Computed values

compound	symmetry	method	result
Pu2CaSe4	I-42d	r²SCAN	formation enthalpy -2.0 eV per atom
Zn8Cu2Mn	P-1	r²SCAN	theoretical band gap E_g 0.0 eV
Ga3Cu3Te4Se2	C2	r2SCAN+rVV10 shifted to the HSE06 gap	theoretical absorption onset relative to the band gap 0.06 eV; direct optical absorption onset E_onset at 10 μm⁻¹ 2.26 eV; direct optical absorption coefficient α at λ = 589 nm 7.2 per μm; ideal solar cell efficiency for a 0.5 μm thick absorber with direct absorption only 31.2 %
Li2GeV2SiO10	Pm	r²SCAN	electron band mass 6.10 m0